Calculated properties

C interstitial at an asymmetric CSL boundary in bcc Mo, Σ = 17, θ = 61.9°, boundary planes (1 -5 5)/(-7 -1 1), MLIP stability rank 48/64 (rank 1 most stable), solute coverage 0.71 atoms/nm² by r²SCAN → minimum C-Mo internuclear distance 1.95 Å, Bader charge qB of the C impurity -1.54 e, Voronoi volume of the C solute 9.5 Å³